Simulation summary

MACE-MPA-0 (machine-learned potential) run on K2BeGeCl6 (R3) (remark: doubtful: it relaxed to a cell whose proportions differ from the given one's by over 8%) finished: shear modulus (Hill average) = 2.87 GPa, Young's modulus (Hill average) = 7.81 GPa, elastic constant C11 = 16.30 GPa, elastic constant C12 = 8.86 GPa, elastic constant C13 = 8.17 GPa, elastic constant C33 = 8.40 GPa
HISS run on La2FeAlO6 (I4/m), (100) face, 8.1-Å-thick slab (remark: not the ground state) finished: net moment = 0.50 μB per atom
PBEsol run on MgTi2C (R3m) (remark: without LO-TO splitting) finished: top optical phonon = 655 cm⁻¹
BEEF-vdW run on AgInSeTe (R3m), I(Te) defect, 1/7 substitution (remark: doubtful: it includes the strain energy of another functional's geometry) finished: substitution energy = -0.57 eV
HSE06 run on BaSrGeO4 (P21/m) finished: calculated widest gap near the Fermi level = 5.455 eV, calculated gap between filled and empty levels = 5.455 eV
HSEsol run on Ga3Al5N8 (Pm), Sc(Al) defect (site 3 of 4), 1/10 substitution finished: calculated widest gap near the Fermi level = 4.514 eV, calculated gap between filled and empty levels = 4.514 eV
HSE06 run on Ba4PbAt4 (C2/m), (001) face, 10.6-Å-thick slab finished: mean distance to the nearest neighbour = 3.485 Å, distance between the film's outermost nuclei = 8.847 Å, shortest distance between two atoms = 3.333 Å
PBEsol run on TiRh5Ga4 (P4/mmm), (101) face, 11.5-Å-thick slab finished: density of states within about 0.2 eV of the Fermi level = 0.562 states/eV per atom
PBEsol run on Pd4AuCu (P4/mmm), (101) face, 10.7-Å-thick slab finished: density of states within about 0.2 eV of the Fermi level = 1.360 states/eV per atom
r2SCAN run on TiAgIn (C2/m), (100) face, 21.4-Å-thick slab finished: mean distance to the nearest neighbour = 2.851 Å, distance between the film's outermost nuclei = 19.56 Å, shortest distance between two atoms = 2.785 Å
HSE06@PBE run on Sn3S2Se4 (C2/m), 2D form, 2-layer slab finished: calculated smallest direct gap = 1.538 eV
r2SCAN run on Ta5W4Pt (P4/mmm), (110) face, 6.9-Å-thick slab finished: density of states within about 0.2 eV of the Fermi level = 0.865 states/eV per atom